Calculated properties

GGA-PBEsol run on corundum-type In2O3 (space group R-3c), +1% biaxial strain in the (11-20) plane finished: lattice parameter a = 5.547 angstrom, c lattice constant = 14.70 angstrom, density ρ = 7.135 g cm⁻³, avg. NN distance rNN = 2.135 angstrom, shortest bond length from In to its first coordination sphere = 2.132 angstrom, longest center-to-vertex distance in the In coordination polyhedron = 2.278 angstrom [experiment: unstrained In2O3 (rhombohedral, R-3c): a = 5.478, c = 14.51 Å; unstrained In2O3 (α, corundum, R-3c): density = 7.3115 g/cm³]
GGA-PBEsol run on Zr3P2S3 (space group P-62m), -1.5% [0001] uniaxial strain finished: lattice parameter a = 7.075 angstrom, c lattice constant = 3.490 angstrom, density ρ = 4.739 g cm⁻³, avg. NN distance rNN = 2.551 angstrom, shortest bond length from Zr to its first coordination sphere = 2.476 angstrom, longest center-to-vertex distance in the Zr coordination polyhedron = 2.777 angstrom